crystal	space group	case	experiment	method	remark	result
ZrTiH<sub>2</sub>	Pmmm	neutral missing Ti atom, 32-atom cell, from the pure elements	-	rev-vdW-DF2	doubtful: it includes the strain energy of another functional's geometry	E<sub>form</sub> 2.5 eV
beta-SiC	-	-	formation enthalpy = -65.3 kJ/mol (cubic, beta, 298.15 K)	DFT-r2SCAN	doubtful: it includes the strain energy of another functional's geometry	formation energy per atom -0.4 eV atom⁻¹